Computed values

| compound | space group | case | functional | remark | result |
|---|---|---|---|---|---|
| La3Ir2PtSn3 | P-62m | (10-10) surface, 19.4 Å film | HSE12s | doubtful: it includes the strain energy of another functional's geometry | surface energy 1.13 J/m² |
| VTa₄Ti₃C₄ | No. 156 | Hf-for-Ti substitution (site 1 of 3), 1 in 12 | r2SCAN+SOC | - | density of electronic states g(E) within roughly 0.4 eV on either side of the Fermi level 0.569 states/eV per atom |